Ru deposition on an Ru(0001) substrate by thermal ALD with sequential exposures to RuOF4 and then SiH4, doses: 10 Pa for 2 s then 100 Pa for 10 s, with 5 s purges / a mean-field microkinetic model on r²SCAN+rVV10//rev-vdW-DF2 (worse than guessing on published processes) (remark: this model missed its lab check; some by-products' volatility is assumed; no growth of Ru, with solid Si favoured; that may be false, as this functional puts deposition too far uphill; a gap in growth may be false, as a full layer can jam in the model) / net Ru growth per cycle (300 °C) 0.00 atoms/nm²
[Ga(C2HO4)(H2O)5]²⁺ = [Ga(C2O4)(H2O)4]⁺ + H2O + H⁺ (aqueous), ligand, in any protonation state: oxalate / PBE0-D3(BJ)/SMD//B3LYP-D4 with no outer waters and a literature proton hydration energy (remark: the same calculation in ωB97M-V/SMD missed its lab check; the method's mean absolute error on like measurements is 4.1 log units) / pKa at 25 °C -6.7